{"compound": "ZrGeSSe3", "space_group": "P1", "method": "DFT-LDA", "remark": "doubtful: it includes the strain energy of another functional's geometry", "mixing energy relative to Zr2SSe3 and Ge2SSe3 in the P-1 structure [meV/atom]": 60.55}
{"compound": "Sc4Sb2AsTe", "space_group": "P2/m", "system": "Bi-on-As substitution, 1 in 4", "method": "rev-vdW-DF2", "density of states N(E) averaged over approximately E_F ± 0.4 eV [states/eV per atom]": 0.370}
{"compound": "K4InBr5", "space_group": "I4/m", "method": "DFT (PBEsol)", "bulk modulus [GPa]": 17}
{"compound": "FrLiZnPo2", "space_group": "I-4m2", "system": "(100) surface, 4.6 Å film", "method": "r2SCAN+D3(BJ)-ATM", "electron affinity χ [eV]": 2.99}
{"compound": "(010) WRu6Al5 surface", "space_group": "Cmmm", "system": "12.7 Å film", "method": "r2SCAN meta-GGA", "computed bandgap energy [eV]": 0.00}
{"compound": "Pd3Ag2Hg2", "space_group": "C2/c", "method": "r2SCAN meta-GGA", "mass density [g/cm^3]": 12.90, "⟨d_NN⟩ [angstrom]": 2.825, "unit cell dimension a [angstrom]": 4.825, "unit cell dimension b [angstrom]": 21.22, "lattice constant c [angstrom]": 4.835, "β angle of the conventional unit cell [deg]": 103.2}
{"compound": "RuPSe", "space_group": "P21/c", "system": "(010) surface, 11.8 Å film", "method": "r2SCAN meta-GGA", "ionization potential [eV]": 4.87}
{"compound": "Co6Pd", "space_group": "P-3m1", "system": "Pt substituting for Co (site 2 of 6), 8.33% Pt", "method": "DFT (PBEsol)", "unit cell dimension a [angstrom]": 2.556, "lattice constant c [angstrom]": 28.55, "⟨d⟩ from the doped site to its 12 NNs [angstrom]": 2.656, "relative change in volume per atom [%]": 3.829}
{"compound": "Ti3Mn3Cr2", "space_group": "R-3m", "method": "DFT (PBEsol)", "mass density [g/cm^3]": 7.001, "⟨d_NN⟩ [angstrom]": 2.496, "unit cell dimension a [angstrom]": 8.239, "lattice constant c [angstrom]": 4.992, "mean separation ⟨d⟩ between chromium and its 8 closest neighbors [angstrom]": 2.514, "mean separation ⟨d⟩ between manganese and its 8 closest neighbors [angstrom]": 2.514}
{"compound": "Sr3CaIrO6", "space_group": "R-3c", "method": "mBEEF", "largest local magnetic moment (spin contribution) [μB]": 0.611}
{"compound": "Ga6P5As", "space_group": "P31m", "system": "S substituting for P (site 2 of 2), 1 in 15", "method": "N12", "remark": "doubtful", "substitution energy E_sub [eV]": 0.67}
{"compound": "FeSi2", "space_group": "P4/mmm", "system": "Co-on-Fe substitution, 12.5% Co", "method": "PBEsol+SOC", "density of states N(E) averaged over approximately E_F ± 0.4 eV [states/eV per atom]": 0.437, "largest local magnetic moment (spin contribution) [μB]": 0.167, "magnitude of the largest atomic orbital magnetic moment [μB]": 0.006}